Calculated properties

Formula	Symmetry	Method	Mean atomic volume of the MLFF-optimized structure [Å3/atom]	E_f (MLIP energies, MLIP-relaxed geometries) [eV atom⁻¹]	ΔE_MLIP vs. competing phases (all phases MLIP-relaxed) [meV atom⁻¹]
PtGe2As4	P2/m	the learned potential PET-MAD, at its own relaxed structure and not DFT's	22.19	-0.243	37